Computed values

formula  symmetry  case  functional  remark  result
orthorhombic ordered Ba$_{0.5}$Sr$_{0.5}$Ga$_3$Al$_{0.5}$In$_{0.5}$  Imm2  (010) in-plane biaxial strain of +2%  PET-MAD-S 1.6 (machine-learned potential)  -  strain energy per atom 5.502 meV atom⁻¹; mean in-plane stress σ$_∥$ (positive = tensile) 1.872 GPa
cubic Lu$_3$InC  Pm-3m  +1.6% equibiaxial strain in (110), other strain components zero  r2SCAN meta-GGA  doubtful  strain energy per atom 7.240 meV atom⁻¹
rhombohedral Bi  R-3m  +0.75% shear strain between [1-100] and [11-20]  BEEF-vdW  -  strain energy per atom 0.099 meV atom⁻¹; stress in shear 0.122 GPa
tetragonal AgCuInGaSe$_4$  I-4  (100) in-plane biaxial strain of +1%  DFT (PBEsol)  -  strain energy per atom 0.812 meV atom⁻¹; mean in-plane stress σ$_∥$ (positive = tensile) 0.578 GPa
triclinic Cu$_2$HgSiS$_2$TeSe  P1  (001) in-plane biaxial strain of -3%  DFT (PBEsol)  -  strain energy per atom 9.232 meV atom⁻¹; mean in-plane stress σ$_∥$ (positive = tensile) -2.287 GPa
Ga5N2P2As  Imm2  +1% uniaxial strain along [010]  MACE-MPA-0 (machine-learned potential)  -  strain energy per atom 0.571 meV atom⁻¹; σ (uniaxial, tension positive) 1.061 GPa
tetragonal Ti$_2$NbMn$_3$  P4/mmm  uniaxial strain ∥ [001]: -1.5%  r2SCAN meta-GGA  -  strain energy per atom 3.146 meV atom⁻¹; σ (uniaxial, tension positive) -4.886 GPa
cubic Cu$_3$SbS$_4$  P-43m  (110) in-plane biaxial strain of -3%  SevenNet-l3i5 (machine-learned potential)  -  strain energy per atom 6.080 meV atom⁻¹; mean in-plane stress σ$_∥$ (positive = tensile) -1.593 GPa
trigonal cesium hexafluororhenate(IV)  P-3m1  (0001) in-plane biaxial strain of +0.75%  CHGNet 0.3.0 (machine-learned potential)  -  strain energy per atom 0.246 meV atom⁻¹; mean in-plane stress σ$_∥$ (positive = tensile) 0.246 GPa
D019 trititanium aluminide  -  (10-10) in-plane biaxial strain of -2.4%  HSE06 hybrid DFT  -  strain energy per atom 13.73 meV atom⁻¹; mean in-plane stress σ$_∥$ (positive = tensile) -6.130 GPa
monoclinic Al$_2$Ti$_2$O$_7$  C2/c  uniaxial strain ∥ [001]: +2.25%  PET-OMAD-S (machine-learned potential)  -  strain energy per atom 0.080 meV atom⁻¹; σ (uniaxial, tension positive) -0.057 GPa
monoclinic MnFeCo$_3$PtNi$_2$  P2/m  (001) in-plane biaxial strain of +2.4%  PET-OMat-S (machine-learned potential)  -  strain energy per atom 14.05 meV atom⁻¹; mean in-plane stress σ$_∥$ (positive = tensile) 7.585 GPa
tetragonal FeGa$_4$Al  I4/mcm  uniaxial strain ∥ [110]: +2%  MACE-MPA-0 (machine-learned potential)  -  strain energy per atom 2.102 meV atom⁻¹; σ (uniaxial, tension positive) 2.159 GPa
tetragonal Zr$_5$Ru$_4$In  P4/mmm  uniaxial [100] strain of +2.4%, laterally clamped  mBEEF  -  strain energy per atom 9.333 meV atom⁻¹; σ (uniaxial, tension positive) 7.090 GPa
monoclinic germanium dioxide  C2/m  uniaxial [001] strain of +1%, laterally clamped  r2SCAN meta-GGA  -  strain energy per atom 0.211 meV atom⁻¹; σ (uniaxial, tension positive) 0.354 GPa
tetragonal manganese mononitride  I4/mmm  (100) in-plane biaxial strain of +1%  PET-OMat-S (machine-learned potential)  -  strain energy per atom 1.930 meV atom⁻¹; mean in-plane stress σ$_∥$ (positive = tensile) 2.789 GPa
trigonal Ti$_3$W$_3$Al$_2$C$_4$  P3m1  uniaxial strain ∥ [0001]: +1.6%  MACE-MPA-0 (machine-learned potential)  -  strain energy per atom 3.495 meV atom⁻¹; σ (uniaxial, tension positive) 5.753 GPa
CoNiGeSi  Pm  -1% biaxial strain in the (001) plane  MACE-MPA-0 (machine-learned potential)  -  strain energy per atom 1.956 meV atom⁻¹; mean in-plane stress σ$_∥$ (positive = tensile) -2.504 GPa
Ga3AlAs3Sb  R3m  -2.4% biaxial strain in the (0001) plane  DFT (PBEsol)  -  strain energy per atom 13.61 meV atom⁻¹; mean in-plane stress σ$_∥$ (positive = tensile) -3.798 GPa
monoclinic ordered Ba$_2$CaSn$_{0.5}$Ge$_{0.5}$Te$_4$  C2/m  applied [001]–[010] shear of +4.5%  SevenNet-0 (machine-learned potential)  -  strain energy per atom 6.782 meV atom⁻¹; stress in shear 1.299 GPa
monoclinic BaSbAs  P2$_1$/m  uniaxial strain ∥ [001]: -0.5%  DFT (PBEsol)  -  strain energy per atom 0.111 meV atom⁻¹; σ (uniaxial, tension positive) -0.218 GPa
hexagonal Co$_7$Ag  P-6m2  uniaxial strain ∥ [11-20]: +1.2%  EAM (force field)  -  strain energy per atom 0.634 meV atom⁻¹; σ (uniaxial, tension positive) 1.385 GPa
monoclinic yttrium disilicate  P2$_1$/m  (010) in-plane biaxial strain of -1%  DFT (PBEsol)  -  strain energy per atom 1.532 meV atom⁻¹; mean in-plane stress σ$_∥$ (positive = tensile) -1.720 GPa
tetragonal Zr$_2$N$_2$O  I4/mmm  (100) in-plane biaxial strain of +1%  PET-OMat-S (machine-learned potential)  -  strain energy per atom 1.778 meV atom⁻¹; mean in-plane stress σ$_∥$ (positive = tensile) 1.590 GPa